{"compound": "O vacancy in a stack of orthorhombic Hf0.5Zr0.5O2 between W(001) electrodes with 6.0 more O per nm²", "system": "1.4 Å from the electrode's outer plane at interface 2, at a site bonded to 1 Hf + 2 W, 7.5×10¹³ per cm²", "method": "r2SCAN meta-GGA", "remark": "one site in one model; the defect moves or rebonds away from this site; includes another atom's leaving its site", "number of electrons donated to the metal gate by the defect, Bader partitioning": 0.85, "shortest distance between W atoms across the vacancy [Å]": 3.03}
{"compound": "O interstitial in an Pt(111)/amorphous SiO2/Pt(111) stack", "system": "1.0 Å from the electrode's outer plane at interface 2, 9.9×10¹³ per cm²", "method": "LAK", "remark": "one site in one model; run without spin", "number of electrons donated to the metal gate by the defect, Bader partitioning": -0.78, "Q_Bader(O) [e]": -0.80}
{"compound": "O interstitial in an W(110)/amorphous Al2O3/W(110) stack", "system": "2.2 Å from the electrode's outer plane at interface 1, 8.8×10¹³ per cm²", "method": "HSE06 hybrid DFT", "remark": "one site in one model; unstable Bader basins", "number of electrons donated to the metal gate by the defect, Bader partitioning": -1.24, "Q_Bader(O) [e]": -1.63}
{"compound": "an O vacancy in a stack of monoclinic ZrO2(010) between TiN(001) electrodes", "system": "4.6 Å from the electrode's outer plane at interface 1, in the monoclinic ZrO2, at a site bonded to 3 Zr, 9.2×10¹³ per cm²", "method": "r2SCAN meta-GGA", "remark": "one site in one model; includes another atom's leaving its site", "number of electrons donated to the metal gate by the defect, Bader partitioning": 0.44, "shortest distance between Zr atoms across the vacancy [Å]": 4.27}
{"compound": "C_O in the TiN(001)–m-HfO2(010)–TiN(001) capacitor stack", "system": "2.2 Å from the electrode's outer plane at interface 1, at a site bonded to 3 Hf + 1 Ti, 9.4×10¹³ per cm²", "method": "LAK", "remark": "one site in one model; includes another atom's leaving its site", "number of electrons donated to the metal gate by the defect, Bader partitioning": -0.81, "Q_Bader(C) [e]": -1.90}
{"compound": "Mg substituting for Hf in an orthorhombic Hf0.5Zr0.5O2 capacitor with TiN(111) electrodes and 5.6 additional O atoms per nm²", "system": "3.0 Å from the electrode's outer plane at interface 1, at a site bonded to 7 O, 6.3×10¹³ per cm²", "method": "DFT (PBEsol)", "remark": "one site in one model", "number of electrons donated to the metal gate by the defect, Bader partitioning": -0.72, "Q_Bader(Mg) [e]": 1.74}
{"compound": "H on O's site in a stack of monoclinic HfO2(010) between Mo(110) electrodes with 5.6 more O per nm²", "system": "1.8 Å from the electrode's outer plane at interface 1, at a site bonded to 2 Hf + 1 Mo, 9.4×10¹³ per cm²", "method": "r2SCAN meta-GGA", "remark": "one site in one model", "number of electrons donated to the metal gate by the defect, Bader partitioning": 0.45, "H–Mo bond length, the shortest bond of the H atom [Å]": 1.85, "Q_Bader(H) [e]": -0.61}
{"compound": "Ta on Si's site in a stack of amorphous SiO2 between TaN(001) electrodes with 4.0 more O per nm²", "system": "2.2 Å from the electrode's outer plane at interface 1, at a site bonded to 4 O, 8.0×10¹³ per cm²", "method": "r2SCAN meta-GGA", "remark": "one site in one model; the defect moves or rebonds away from this site; includes another atom's leaving its site", "number of electrons donated to the metal gate by the defect, Bader partitioning": 0.53, "Ta–O bond length, the shortest bond of the Ta atom [Å]": 1.86, "Q_Bader(Ta) [e]": 2.97}
{"compound": "Y-for-Si substitution in the Ru(0001)/a-SiO2/Ru(0001) stack (excess O: 1.1 nm⁻²)", "system": "2.6 Å from the electrode's outer plane at interface 1, at a site bonded to 4 O, 10.5×10¹³ per cm²", "method": "r2SCAN meta-GGA", "remark": "one site in one model", "number of electrons donated to the metal gate by the defect, Bader partitioning": -0.26, "Y–O bond length, the shortest bond of the Y atom [Å]": 2.04, "Q_Bader(Y) [e]": 2.19}
{"compound": "interstitial O in a stack of a-Al2O3 between Mo(110) electrodes, O-enriched by 6.2 per nm²", "system": "3.5 Å from the electrode's outer plane at interface 1, in the amorphous Al2O3, 8.9×10¹³ per cm²", "method": "HSE06 hybrid DFT", "remark": "one site in one model; the defect moves or rebonds away from this site", "number of electrons donated to the metal gate by the defect, Bader partitioning": -1.02, "O–Al bond length, the shortest bond of the O atom [Å]": 1.75, "Q_Bader(O) [e]": -1.71}
{"compound": "Si_Hf in a stack of (001)-oriented m-HfO2 between (001)-oriented TaN electrodes", "system": "2.5 Å from the electrode's outer plane at interface 1, at a site bonded to 1 N + 6 O, 7.5×10¹³ per cm²", "method": "r2SCAN meta-GGA", "remark": "one site in one model", "number of electrons donated to the metal gate by the defect, Bader partitioning": 0.15, "Si–O bond length, the shortest bond of the Si atom [Å]": 1.65, "Q_Bader(Si) [e]": 3.21}
{"compound": "Ti3AlC(001)/m-HfO2(001)/Ti3AlC(001) stack with an interstitial F", "system": "2.0 Å from the electrode's outer plane at interface 1, 7.5×10¹³ per cm²", "method": "DFT (PBEsol)", "remark": "one site in one model", "number of electrons donated to the metal gate by the defect, Bader partitioning": -0.49, "Q_Bader(F) [e]": -0.91}